DFT results

Cu2O(100) with 5.6 bridging OH per nm² (a model of copper's native oxide), reaction Ru(EtCp)2 → C14H17Ru* + H* (by C-H scission, and then H2O leaves to the gas; Ru(EtCp)2 = bis(ethylcyclopentadienyl)ruthenium) at a full inhibitor layer of (dimethylamino)trimethylsilane (bound by SiMe3(NMe2) + H* → SiC3H9* + C2H7N; 2.8 per nm²), less one molecule per cell,, 1.43 nm² cell | r2SCAN+rVV10 (remark: not checked against measurements) | reaction energy to the adsorbed products, relative to the separated reactants: 0.24 eV | overall reaction energy, separated reactants to separated products: 0.77 eV
Si(111) covered by 1 ML H (one per top Si atom), etch step (*Si)3SiH + H2O2(g) → (*Si)3Si(OH) + H2O(g) (H2O2 replacing H), 1.15 nm² cell | r2SCAN+rVV10 (remark: not checked against measurements) | overall reaction energy, separated reactants to separated products: -4.24 eV
a-Al₂O₃ slab with 7.2 surface OH per nm², reaction O-H* + Hf(OiPr)4 → O-Hf(OiPr)3* + iPrOH (Hf(OiPr)4 = tetraisopropoxohafnium), 2.22 nm² cell | optB88-vdW//r2SCAN+rVV10 (remark: not checked against measurements; one patch of a glass that a learned potential made; the slab has a lower form) | reaction energy to the adsorbed products, relative to the separated reactants: -2.94 eV | overall reaction energy, separated reactants to separated products: -2.10 eV | desorption energy E_des of the gas-phase product: 0.84 eV
the reaction CH3C(O)CHCCH* → CH2C(O)CHCCH* + H* on Al/Ir-terminated IrAl(110) | optB88-vdW//rev-vdW-DF2 (remark: not checked against measurements) | reaction energy with each species adsorbed separately: 0.02 eV
β-Si₃N₄(0001) slab with 6.0 NH₂ and 6.0 NH surface sites per nm², reaction N-SiH2Cl* + NH2 → N-SiHCl* + NH3 (hydrogen abstraction by a radical; following N-H* + SiH2Cl2 → N-SiH2Cl* + HCl; the grafted Si is bonded to one NH of the surface), 1.50 nm² cell | RPBE//r2SCAN+rVV10 (remark: not checked against measurements) | overall reaction energy ΔE (isolated reactants → isolated products): -0.96 eV | relative energy of the adsorbed product state before desorption (separated reactants = 0): -0.96 eV | desorption energy of the gaseous byproduct: 0.01 eV
OH-terminated wz-CoO(0001), 5.7 bridge-bonded OH per nm², a model for cobalt's native oxide, reaction O-H* + Hf(NMe2)4 → O-Hf(NMe2)3* + HNMe2 (Hf(NMe2)4 = tetrakis(dimethylamido)hafnium) at a full inhibitor layer of acetylacetone (enol) (bound by Hacac + OH* → C5H7O2* + H2O; 2.8 per nm²), 1.40 nm² cell | HSE06-D3(BJ)//r2SCAN+rVV10 (remark: not checked against measurements) | reaction energy to the adsorbed products, relative to the separated reactants: 0.50 eV | overall reaction energy, separated reactants to separated products: 0.63 eV
IrSi(011) surface reaction cyclo[CH(CH₂CH₃)CH₂CH₂CH₂CH₂]* → cyclo[C(CH₂CH₃)CH₂CH₂CH₂CH₂]* + H* (silicon termination, unit cell with b < a < c) | r2SCAN+rVV10//rev-vdW-DF2 (remark: not checked against measurements) | reaction energy with each species adsorbed separately: -0.60 eV
surface reaction CH₃CH₂OH_ads → CH₃CHOH_ads + H_ads on single-crystal Mo(110) | r2SCAN+rVV10//rev-vdW-DF2 (remark: not checked against measurements) | reaction energy with each species adsorbed separately: -0.54 eV
F atom transfer from adsorbed Al(C₂H₅)₂F to the Al-terminated Al₃Ti(110) surface, leaving Al(C₂H₅)₂* | RPBE//rev-vdW-DF2 (remark: this method puts whole depositions too far uphill) | reaction energy with each species adsorbed separately: 0.19 eV
surface reaction OOH_ads → OH_ads + O_ads on single-crystal Ir(111) | RPBE//rev-vdW-DF2 (remark: not checked against measurements) | reaction energy with each species adsorbed separately: -2.28 eV
dissociation of adsorbed Ni(PF₃) into adsorbed Ni and adsorbed PF₃ on the mixed Al/Ni-terminated NiAl(110) surface | RPBE//rev-vdW-DF2 (remark: this method puts whole depositions too far uphill) | reaction energy with each species adsorbed separately: 0.50 eV
F atom transfer from adsorbed SiClF₂ to the Si-terminated CoSi₂(111) surface, leaving SiClF* | r2SCAN+rVV10//rev-vdW-DF2 (remark: not checked against measurements) | reaction energy with each species adsorbed separately: 0.39 eV
clean InP (110) facet, reaction CBr4(g) → CBr3* + Br* (dissociative adsorption; CBr3 goes to the P atom and Br to the In atom) at two top atoms that surface each other across a trough (bare In and bare P), 1.47 nm² cell | RPBE//r2SCAN+rVV10 (remark: not checked against measurements; its electronic state is in doubt; other bonds change too) | reaction energy relative to the separated reactants: -0.49 eV
the reaction SiH2Cl* → SiH2* + Cl* on Si-terminated PtSi(011) (axes b < a < c) | rev-vdW-DF2 (remark: not checked against measurements) | reaction energy with each species adsorbed separately: -0.34 eV
Ru–ligand bond scission in Ru(CH₃NC(CH₃)NCH₂)* forming Ru* and CH₃NC(CH₃)NCH₂* on RuAl(100) with Al termination | rev-vdW-DF2 (remark: this method puts whole depositions too far uphill) | reaction energy with each species adsorbed separately: 0.08 eV
dissociation step H₂(a) → 2 H(a) over Rh(111) with an adlayer of 3.0 CH₂CHCH₂ per nm², 1.01 nm² cell | r2SCAN+rVV10//rev-vdW-DF2 (remark: not checked against measurements; an adsorbed state may be short-lived; it may split as it lands; the slab's lower magnetic state isn't used) | reaction energy with each species adsorbed separately: -0.75 eV